Calculated properties

crystal  space group  system  theory  result
ordered Rb0.5K0.5ClF6  R-3, no. 148  biaxially strained by -1% in the (11-20) plane  GGA-PBEsol  harmonic mean of the directional hole effective masses 4.453 m_e; strain-induced change in total energy 0.879 meV/atom; average in-plane normal stress (+ tensile, − compressive) -0.346 GPa
LuSc2ZnN  P4/mmm, no. 123  -  r²SCAN  C33 234.1 GPa; C44 84.10 GPa; VRH Poisson's ratio 0.195; longitudinal sound velocity v_l (polycrystalline) 5.844 km s⁻¹; aggregate shear-wave velocity V_S 3.598 km s⁻¹; θ_D^el 452.8 K